DFT results

When tetragonal VOF$_{3}$ (vanadium oxytrifluoride) in No. 113 is calculated with PET-OMAD-S (machine-learned potential) (remark: doubtful: it includes the strain energy of another functional's geometry), the ΔE (vs. Pnc2 phase) is -86.80 meV per atom.